Simulation summary

With PBEsol, we obtain for Li2AsCl in P-6m2 (at 6 GPa) (remark: doubtful) a D(E) averaged from about 0.2 eV below to about 0.2 eV above E_F of 0.105 states/eV per atom.
With PBEsol, we obtain for ordered Mg₀.₅Zn₀.₅O in No. 156 ((10-10) plane strained biaxially by -2%) an electron band mass of 0.24 m0.
Calculations on LaMn2NiIn6 in Pmmn with PBE yield a maximum spin magnetic moment on a single atom of 2.980 μB.
With r2SCAN+rVV10, we obtain for RuNiGeSi in No. 11 a calculated VBM–CBM gap of 0.0 eV.